Formula, System, Functional, Bond length from Cr to the ligand's alcohol O [Å], Bond length from Cr to oxo [Å], Bond length from Cr to hydroxide [Å]
aqueous [CrO2(C4H5O6)(OH)] complex, "tetrahedral, singlet, ligand bound by 1 alcohol O, protonated at alcohol O and carboxyl O ×2; ligand, in any protonation state: L-tartrate", B3LYP-D4/C-PCM with no outer waters, 1.745, 1.567, 1.748